## ZnCd4Se2Te3 in Imm2, (010) facet, 6.6-Å-thick slab
sX-LDA results
electron affinity χ: 4.08 eV